First-principles data

hybrid DFT (HSE06) predicts that Zn<sub>3</sub>HgS<sub>3</sub>Te [Amm2] has a mean atomic volume of 23.5 Å^3/atom.

DFT (r2SCAN) predicts that Mg₄NbSbAs₆ [No. 8] has an onset energy of strong light absorption (abs. coeff. 10/μm) of 1.621 eV, a reflectivity at 589 nm of 36.80 %, an index of refraction at 589 nm of 3.523, an extinction coefficient at 589 nm of 1.356, an index of refraction at 193 nm of 1.600 and an extinction coefficient at 193 nm of 2.014.

MACE-MPA-0 (machine-learned potential) predicts that Cu<sub>2</sub>SiSe<sub>3</sub> [Cmc2<sub>1</sub>] has a bulk modulus B of 60 GPa.

DFT (r2SCAN) predicts that La<sub>2</sub>MnRh<sub>3</sub>Sb<sub>4</sub> [C222] has an a-axis lattice constant of 6.447 Å, a b of 6.458 Å and a c lattice constant of 10.68 Å.

HISS gives the (010) surface of K2BaCd2Te4 [C2/m] (6.9 Å film) (remark: doubtful: it includes the strain energy of another functional's geometry) a surface energy per unit area of 0.45 J m⁻².

WC predicts that a neutral Ag vacancy in Ba<sub>2</sub>AgCu [P-1] (32-atom supercell, referenced to the pure elements) (remark: doubtful: it includes the strain energy of another functional's geometry) has a defect formation energy of 1.19 eV.

DFT (LDA) predicts that a neutral Al vacancy (next to 6 Al, 2 Co and 6 Ru) in RuCoAl<sub>2</sub> [Pmm2] (24-atom supercell, referenced to the pure elements) (remark: doubtful: it includes the strain energy of another functional's geometry) has a defect formation energy of 4.65 eV.

DFT (PBEsol) gives a (001) film of SrZn (about 12 Å thick, with Cd for the outermost Zn) a density of states N(E) averaged over approximately E<sub>F</sub> ± 0.2 eV of 0.941 states/eV per atom.